ωB97X-D3(BJ) gives the gas-phase conversion of SiCl$_2$(NH$_2$)$_2$ to SiCl(NH$_2$)$_3$ via protonolysis by NH$_3$ with release of HCl a reaction entropy change ΔS at 298 K and a pressure of 1 bar of -3.4 J/(mol K) and a change in zero-point energy on reaction of -7.4 kJ mol⁻¹.

ωB97X-D3(BJ) predicts that the gas-phase ligand exchange Hf(N(CH3)2)3Cp + AlCl3 → Hf(N(CH3)2)3Cl + AlCpCl2 has a reaction entropy change ΔS at 298 K and a pressure of 1 bar of 28.0 J/(mol K) and a change in zero-point energy on reaction of -0.4 kJ mol⁻¹.

ωB97X-D3(BJ) gives the gas-phase ligand exchange Cu(P(CH3)3)Cp + AlH3 → CuH(P(CH3)3) + AlH2Cp a reaction entropy change ΔS at 298 K and a pressure of 1 bar of 20.0 J/(mol K).

ωB97X-D3(BJ) gives the gas-phase conversion of SnCl$_4$ to SnBrCl$_3$ via protonolysis by HBr with release of HCl a reaction entropy change ΔS at 298 K and a pressure of 1 bar of 9.4 J/(mol K) and a change in zero-point energy on reaction of 0.7 kJ mol⁻¹.

ωB97X-D3(BJ) predicts that the gas-phase abstraction WH2Cp2 + O → WHCp2 + OH has a reaction entropy change ΔS at 298 K and a pressure of 1 bar of 32.9 J/(mol K) and a change in zero-point energy on reaction of -3.9 kJ mol⁻¹.

ωB97X-D3(BJ) (ωB97X-V for some structures) predicts that the gas-phase protolysis Ru(Me-amd)2(CO)2 + HCl → Ru(Me-amd)Cl(CO)2 + HMe-amd (HMe-amd: N,N'-dimethylacetamidine, Me-amd: N,N'-dimethylacetamidinate) has a reaction entropy change ΔS at 298 K and a pressure of 1 bar of 54.2 J/(mol K) and a change in zero-point energy on reaction of 12.0 kJ mol⁻¹.

ωB97X-D3(BJ) gives the homogeneous gas reaction in which WH$_3$(O)Cl and BH$_3$ swap ligands to yield WH$_4$(O) and BH$_2$Cl a reaction entropy change ΔS at 298 K and a pressure of 1 bar of 17.3 J/(mol K) and a change in zero-point energy on reaction of -2.1 kJ mol⁻¹.

ωB97X-D3(BJ) predicts that the gas-phase conversion of MoOCl$_3$ to MoO(HCOO)Cl$_2$ via protonolysis by HCOOH with release of HCl has a reaction entropy change ΔS at 298 K and a pressure of 1 bar of -42.9 J/(mol K) and a change in zero-point energy on reaction of -9.2 kJ mol⁻¹.

ωB97X-D3(BJ) gives the gas-phase conversion of Al(CH$_3$)$_3$ to Al(CH$_3$CH$_2$O)(CH$_3$)$_2$ via protonolysis by CH$_3$CH$_2$OH with release of CH$_4$ a reaction entropy change ΔS at 298 K and a pressure of 1 bar of -20.8 J/(mol K) and a change in zero-point energy on reaction of 1.6 kJ mol⁻¹.

ωB97X-D3(BJ) gives the gas-phase conversion of SiFI3 to SiI4 via protonolysis by HI with release of HF a reaction entropy change ΔS at 298 K and a pressure of 1 bar of -19.6 J/(mol K) and a change in zero-point energy on reaction of 5.0 kJ mol⁻¹.

ωB97X-D3(BJ) predicts that the gas-phase protolysis Ru(CH3)Cp(CO)2 + HI → Ru(CH3)I(CO)2 + CpH has a reaction entropy change ΔS at 298 K and a pressure of 1 bar of 53.1 J/(mol K) and a change in zero-point energy on reaction of 7.6 kJ mol⁻¹.

ωB97X-D3(BJ) predicts that the abstraction reaction HfI$_4$ + GeH$_3$ → HfI$_3$ + GeH$_3$I in the gas phase has a reaction entropy change ΔS at 298 K and a pressure of 1 bar of 23.4 J/(mol K) and a change in zero-point energy on reaction of 7.7 kJ mol⁻¹.

ωB97X-D3(BJ) gives the gas-phase protolysis Rh(NH2)2Cl + NH3 → Rh(NH2)3 + HCl a reaction entropy change ΔS at 298 K and a pressure of 1 bar of -19.3 J/(mol K) and a change in zero-point energy on reaction of -8.1 kJ mol⁻¹.

ωB97X-D3(BJ) gives the gas-phase abstraction Cu(iPr-amd) + NH2 → Cu(CH3CH(CH3)NC(CH3)NC(CH3)CH3) + NH3 (iPr-amd: N,N'-diisopropylacetamidinate) a reaction entropy change ΔS at 298 K and a pressure of 1 bar of 0.2 J/(mol K) and a change in zero-point energy on reaction of 6.4 kJ mol⁻¹.

ωB97X-D3(BJ) gives the gas-phase abstraction Sc(N(CH3)2)3 + NH2 → Sc(CH3NCH2)(N(CH3)2)2 + NH3 a reaction entropy change ΔS at 298 K and a pressure of 1 bar of 11.9 J/(mol K) and a change in zero-point energy on reaction of 5.9 kJ mol⁻¹.

ωB97X-D3(BJ) predicts that the gas-phase protolysis AlF2I + HI → AlFI2 + HF has a reaction entropy change ΔS at 298 K and a pressure of 1 bar of -3.8 J/(mol K) and a change in zero-point energy on reaction of 6.1 kJ mol⁻¹.